Simulation summary

compound	case	method	remark	log10 of the rate coefficient in s⁻¹ for crossing the barrier from the path's starting point at 100 °C	log10 of the rate coefficient in s⁻¹ for crossing the barrier from the path's starting point at 200 °C	log10 of the rate coefficient in s⁻¹ for crossing the barrier from the path's starting point at 300 °C	log10 of the rate coefficient in s⁻¹ for crossing the barrier from the path's starting point at 400 °C
amorphous SiO₂ with 4.1×10¹⁴ OH/cm²	reaction O-H* + O-Cu(dmap)* → (O)2Cu* + Hdmap (later ligand exchange; following O-H* + Cu(dmap)2 → O-Cu(dmap)* + Hdmap; the grafted Cu is bonded to one O of the surface; dmap = 1-dimethylamino-2-propoxo), 1.45 nm² surface cell	transition-state theory on r2SCAN+rVV10	this method missed its lab check on barriers; may be largely strain; one patch of a glass that a learned potential made; the products lie above the transition state	11.5	11.8	12.0	12.1